{"formula": "Ga4Pd4Nb3Zr", "sg": "Cm, no. 8", "xc": "PET-OMat-S (machine-learned potential)", "bulk modulus [GPa]": 149}
{"formula": "Gd6TeO12", "sg": "R-3", "xc": "HSEsol", "volume [Å³/atom]": 13.8}